compound; space group; method; result
Al3BC3; P63cm; r2SCAN; effective mass of electrons 0.70 m_0
Ca2HgAs2; #36; r2SCAN+rVV10; ΔEf -1.03 eV/atom